Computed values

## Au$_3$PtH (P3m1)
r2SCAN meta-GGA results
E$_f$: 0.04 eV per atom